DFT results

| Formula | System | Functional | Remark | Quadrupole coupling C_Q of ⁷¹Ga [MHz] |
|---|---|---|---|---|
| low-density amorphous InGaZnO4 (4.75 g/cm³) | Ga atom (bonded to 4 O; 3.25 Å from the defect) at an O vacancy holding one H (charge -1; as H on metal; the missing O was bonded to 2 In and 1 Ga; nearest metals Ga at 1.7 Å, In at 1.9 Å, Ga at 3.3 Å, Zn at 3.6 Å and In at 3.7 Å) | HSE06 on r2SCAN geometries | such values missed their lab check; a learned potential made the glass; it may ionize in a larger cell; metals trap two of the electrons, and in HSE06 such forms are almost never as stable as charge +1; the sign means little, as η is near 1 | 12.7 |